Computed values

Crystal  Space group  Case  Theory  Remark  Result
β-Si3N4(0001) with 6.0 NH2 and 6.0 NH per nm²  -  Cl atom (bonded to Sn; accepting 2 H bonds from N; one of 4 alike) of intact adsorbed SnCl4, coverage 0.67 per nm²  r2SCAN on r2SCAN+rVV10 geometries  -  Bader effective charge of chlorine in the ground state -0.60 e; Q$_{Bader}$ of Cl (final state, incl. core-hole charge) 0.07 e; increase in the adsorbate's Bader electron population with the core hole (an overestimate of the charge transfer) 0.16; full span of initial-state Cl 2p3/2 XPS shifts within the set of like atoms (highest − lowest) 0.54 eV
cubic Rh  Fm$\bar{3}$m  pair of C atoms occupying interstitial sites, 108-site supercell, 4.07 Å apart, sharing 1 host neighbour, each C beside 6 Rh  r2SCAN  not checked against measurements  binding energy (positive for attraction) -0.310 eV
a-SiO$_2$ with an OH site density of 4.1 sites/nm²  -  reaction O-[C8H11O2Si]* + HfCp(NMe2)3 → O-Hf(C5H5)(NMe2)2* + [C8H11O2Si]NMe2 (HfCp(NMe2)3 = (cyclopentadienyl)tris(dimethylamido)hafnium) at a full inhibitor layer of trimethoxy(phenyl)silane (bound by SiPh(OMe)3 + H* → SiC8H11O2* + CH4O; 2.1 per nm²), 1.45 nm² cell  rev-vdW-DF2//r2SCAN+rVV10  not checked against measurements; one patch of a glass that a learned potential made; the slab has a lower form  E$_{TS}$ relative to the separated reactants 1.87 eV; activation energy from the adsorbed state 2.55 eV; reaction energy with the products still adsorbed, referenced to the separated reactants 1.15 eV; overall reaction energy, separated reactants to separated products -0.13 eV
cubic CoSi  P2$_1$3  V_Si–C complex, C next to 7 Co  PBEsol on rescaled r2SCAN geometries  not checked against measurements  ZPE-uncorrected E$_{bind}$(C_i–vacancy) with attraction taken as positive 3.24 eV; trapping energy of interstitial carbon at the vacancy (positive if trapping is favourable, including r2SCAN zero-point energy) 3.30 eV
amorphous InZnO_x (In/Zn = 1/5)  -  O atom (bonded to 1 In and 3 Zn at 1.94 to 2.21 Å), defect-free, quenched sample 1  r2SCAN with semicore states  such values missed their lab check; a learned potential made the glass  electric quadrupole coupling constant C_Q of the O-17 nucleus -2.29 MHz
clean Cu(111) single-crystal surface  -  ordered monolayer of the carboxylic acid C3H6O2 (R-COOH → RCOO* + ½ H2, R = ethyl), 4.55 molecules per nm², 1 per cell  rev-vdW-DF2  this kind of calculation missed its lab check  ML thickness (top atom of uncoated substrate to top atom of film, leaving out H) 4.5 Å
clean (110) facet of Mo  -  reaction HfCpCl3 → Hf(C5H5)Cl2* + Cl* (HfCpCl3 = trichloro(cyclopentadienyl)hafnium), 1.12 nm² cell  rev-vdW-DF2//r2SCAN+rVV10  not checked against measurements  reaction energy with the products still adsorbed, referenced to the separated reactants -3.13 eV
cubic MgO  Fm$\bar{3}$m  struck Mg lattice atom, bonded to 6 O, 184-atom cell at 0 K, kicked about 3° off [211], 37° from pointing at a bonded neighbour, on a line that passes 1.1 Å from the O atom 3.5 Å ahead, one trajectory after a recoil of 56.3 eV  r2SCAN  not checked against measurements  max. PE over trajectory frames (perfect lattice taken as zero) 40.68 eV
o-phase Hf$_{0.5}$Zr$_{0.5}$O$_2$ MIM stack (TiN(111) electrodes, O excess of 5.6 atoms nm⁻²)  -  Hf atom (bonded to 7 O at 2.02 to 2.37 Å; 5.4 Å into the orthorhombic Hf0.5Zr0.5O2 from the electrode's outer plane that the polarization points away from) in a stack  r2SCAN  one small model of the interface; the oxide has a head-to-head domain wall  Bader atomic charge Q$_B$(Hf) in the electronic ground state 2.73 e
gas-phase dissociative ionization e⁻ + TaCl4(StBu) → TaCl3(StBu)⁺ + Cl + 2 e⁻  -  -  ωB97M-V//ωB97X-D3(BJ)  not checked against measurements  E$_{th}$ (thermochemical, 0 K) 10.17 eV
a-TiO$_2$ with an OH site density of 4.1 sites/nm²  -  reaction O-H* + TiCl4 → O-TiCl3* + HCl at a full inhibitor layer of acetic acid (bound by AcOH + OH* → C2H3O2* + H2O; 4.1 per nm²), less one molecule per cell,, 1.46 nm² cell  ωB97M-V//r2SCAN+rVV10  not checked against measurements; one patch of a glass that a learned potential made  E$_{TS}$ relative to the separated reactants -0.37 eV; activation energy from the adsorbed state 0.46 eV; transition-state destabilization by the inhibitor (positive if raised), inhibited minus uninhibited surface at their respective best sites 0.61 eV; reaction energy with the products still adsorbed, referenced to the separated reactants -0.91 eV; overall reaction energy, separated reactants to separated products -0.60 eV
monoclinic InGaZnO$_4$  P2/m  v$_{\mathrm{O}}$–v$_{\mathrm{In}}$, Ga and Zn ordered in rows, charge 0, spin 1/2, on the In site with 6 O at a mean 2.19 Å and the O site with 3 In and 1 Zn at a mean 2.12 Å, about Cs symmetry, nucleus: In with 6 O at 2.12 to 2.28 Å, 3.99 Å from the atom with the most spin, mean of 2 alike  r2SCAN on HSE06 geometries  -  quadrupolar coupling constant C$_Q$ of ¹¹⁵In -131 MHz; Voronoi spin population of the atom 0.000 electrons
CaCu5-type YCu5  P6/mmm  (0001) top surface, current in that plane and perpendicular to [11-20], single crystal with fully diffuse surfaces  r2SCAN + a Boltzmann size-effect model  not checked against measurements; its bulk resistivity comes from a calculation that missed its lab check  square-wire resistivity at 295 K and 5 nm linewidth 40.3 μΩ·cm; square-wire resistivity at 295 K and 10 nm linewidth 25.7 μΩ·cm; square-wire resistivity at 295 K and 20 nm linewidth 18.4 μΩ·cm
Mg + P system (two neutral atoms in free space)  -  lowest electronic state found, head-on collision, by centre-of-mass energy  scalar-relativistic Hartree-Fock  not checked against measurements  classical turning point at 1 eV 2.035 Å; classical turning point at 3 eV 1.830 Å; classical turning point at 10 eV 1.516 Å; classical turning point at 30 eV 1.154 Å; classical turning point at 100 eV 0.821 Å; classical turning point at 300 eV 0.599 Å
Ba:HfO$_2$ in the antipolar Pbca phase, 3.12 cation% Ba, with compensating V_O on 1.56% of O sites  -  clamped to the polar phase's (111) plane at -1% biaxial strain, in its own lowest orientation, one quasi-random Hf31BaO63 cell  r2SCAN+rVV10  -  mean Bader charge on Ba atoms 1.53 e; mean Bader charge on Hf atoms 2.72 e; mean Bader charge on O atoms -1.36 e
alpha-Al2O3  R-3c  S on O's site, net spin 0 μB at charge +4 and 1 μB at charge +3  HSE06  it has rearranged away from the named sites; one charge is never the lowest (negative U); an unsure charge correction  configuration-coordinate difference ΔQ between the q = +4 and q = +3 equilibrium geometries 2.93 amu^½ Å; maximum atomic displacement between charge states +4 and +3 0.36 Å
aqueous oxidation of the Si-Si bond of Si(SiH3)(OH)2-SiH3 (a cluster model of silicon) by H2O2 with F⁻  -  3 further explicit waters, etchant at 1 mol/L, its parts already together, multistep oxidation  r2SCAN-D4/SMD//B3LYP-D4  this method missed its lab check; in ωB97M-V/SMD it lies below a neighboring minimum, so is no barrier from that side  Gibbs free energy of the first transition state (Si-O bond formation and H transfer) relative to the separated reactants at 25 °C 43.2 kJ mol⁻¹
electron-induced dipolar dissociation of gaseous CFBrI$_2$ into I⁻ and CFBrI⁺  -  -  r2SCAN-D4//ωB97X-D3(BJ)  not checked against measurements  E$_{th}$ (thermochemical, 0 K) 6.49 eV
MgCl2(10-14)  -  ligand transfer Cl* + HCOOH → HCOO* + HCl, which hands HCOO to a top Mg atom (originally bonded to 5 Cl), 1.56 nm² cell  r2SCAN+rVV10  -  Bader atomic charge of the reacting magnesium atom in the transition-state structure 1.75 e; Bader atomic charge of the reacting chlorine atom in the transition-state structure -0.41 e; Bader atomic charge of the reacting hydrogen atom in the transition-state structure 0.37 e
Mn5Si3-type Zr5Si3  P63/mcm  -  rev-vdW-DF2  -  highest phonon wavenumber, LO-TO splitting not included 366 cm⁻¹; E$_{ZPE}$ 0.039 eV atom⁻¹; lattice vibrational entropy at T = 298 K per mol of formula units 222.6 J/(mol K)
H-covered Ge(100)-(2×1) at 1 ML (one H per dimer atom)  -  reaction Ge-H* + BCl3 → Ge-BCl2* + HCl (ligand exchange on a hydrogen-ended surface), 1.28 nm² cell  transition-state theory on ωB97M-V//r2SCAN+rVV10  not checked against measurements  log₁₀ of the first-order rate constant for reaction from the adsorbed state, in s⁻¹, at 300 °C 0.1; log₁₀ of the first-order rate constant for reaction from the adsorbed state, in s⁻¹, at 400 °C 2.1
InMe3 adsorbed on fluorinated bixbyite In2O3(111), with 10.1 F per nm²  -  coverage 0.56 per nm², intact  r2SCAN+rVV10  partly dissociated, with a bond stretched by over 18%; the gap nearly closes, so it's sensitive to the cell and method; one of several forms of this termination; at best metastable, as a reacted form is lower in r2SCAN+rVV10  E$_{ads}$,nl (nonlocal dispersion part of the adsorption energy) -0.36 eV
an isolated pair of neutral Cr and Tl atoms  -  lowest electronic state found, spin-unrestricted  scalar-relativistic Hartree-Fock  unlike r2SCAN's  N$_α$ − N$_β$ at R = 2.4 Å 7; N$_α$ − N$_β$ at R = 2.6 Å 7
gaseous MoPhF5  -  -  PBE0-D3(BJ)  -  dipole moment of the molecule, μ 4.16 D; HOMO energy, E$_{HOMO}$ -8.12 eV; calculated frontier orbital energy gap 3.44 eV; zero-point vibrational energy 270.7 kJ mol⁻¹; S°(298 K) 460 J/(mol K); wavenumber of the strongest IR-active mode in the harmonic approximation 722 cm⁻¹